hcp Ru (P63/mmc) by GGA-PBE (remark: without LO-TO splitting) → highest optical phonon frequency at Γ 252 cm⁻¹